Calculated properties

Compound, Symmetry, Functional, Result
Hf6CrMn3Ga2N2, Imma, r2SCAN, energy of formation -0.81 eV per atom
Cu3HgMnAsO6, C2, r²SCAN+U, net moment 0.00 μB per atom
Ag2PtZrO5 (silver platinum zirconium oxide), Pmn2_1, r2SCAN, net moment 0.00 μB per atom
AgTiNS, Pmn2_1, HSE06, theoretical band gap 1.31 eV